## dissociative electron attachment to gas-phase AlH2(NCO) producing AlH2⁻ and NCO
CCSD(T)//ωB97X-D3(BJ) results
remark: not checked against measurements
thermochemical threshold Eth(0 K): 4.25 eV

## dissociative electron capture by gaseous MnBr(CO) to give Mn(CO)⁻ and atomic bromine
CCSD(T)//ωB97X-D3(BJ) results
remark: not checked against measurements; spin-contaminated
thermochemical threshold Eth(0 K): 3.11 eV

## the gas-phase dissociative electron attachment e⁻ + MgEt(NH2) → Mg(NH2)⁻ + C2H5
CCSD(T)//ωB97X-D3(BJ) results
remark: not checked against measurements
thermochemical threshold Eth(0 K): 1.36 eV

## the gas-phase dissociative ionization e⁻ + ZrCl2(NEt2) → ZrCl(NEt2)⁺ (rearranged) + Cl + 2 e⁻
ωB97M-V//ωB97X-D3(BJ) results
remark: not checked against measurements
thermochemical threshold Eth(0 K): 11.17 eV

## dissociative electron capture by gaseous SiBr3I to give SiBr3⁻ and atomic iodine
B2GP-PLYP-D3(BJ)//ωB97X-D3(BJ) results
remark: not checked against measurements
thermochemical threshold Eth(0 K): -0.10 eV

## gas-phase dissociative electron attachment e⁻ + InMe3 → InMe2⁻ + CH3
B2GP-PLYP-D3(BJ)//ωB97X-D3(BJ) results
remark: not checked against measurements
thermochemical threshold Eth(0 K): 1.39 eV

## the gas-phase dissociative ionization e⁻ + MoCl5(SMe2) → MoCl4(SMe2)⁺ + Cl + 2 e⁻
B2GP-PLYP-D3(BJ)//ωB97X-D3(BJ) results
remark: not checked against measurements
thermochemical threshold Eth(0 K): 9.90 eV

## gas-phase electron-impact dissociative ionization SnCl3(NSi2H6) + e⁻ → Cl⁺ + SnCl2(NSi2H6) + 2e⁻
ωB97M-V//ωB97X-D3(BJ) results
remark: not checked against measurements
thermochemical threshold Eth(0 K): 16.63 eV

## gas-phase dissociative electron attachment e⁻ + Ti(MeCp)F3 → Ti(MeCp)F2⁻ + F
PBE0-D3(BJ)//ωB97X-D3(BJ) results
remark: not checked against measurements; a ground state's spin is unsure
thermochemical threshold Eth(0 K): 4.67 eV

## gas-phase dissociative electron attachment e⁻ + GaMe(SiMe3) → GaMe + SiMe3⁻
B2GP-PLYP-D3(BJ)//ωB97X-D3(BJ) results
remark: not checked against measurements
thermochemical threshold Eth(0 K): 0.50 eV

## the gas-phase dissociative electron attachment e⁻ + OsH → Os⁻ + H
r²SCAN-D4//ωB97X-D3(BJ) results
remark: not checked against measurements
thermochemical threshold Eth(0 K): 1.60 eV

## the gas-phase dissociative ionization e⁻ + pyrazole → C3H3N2 (SMILES C1=C[N]N=C1) + H⁺ + 2 e⁻
PBE0-D3(BJ)//ωB97X-D3(BJ) results
thermochemical threshold Eth(0 K): 18.26 eV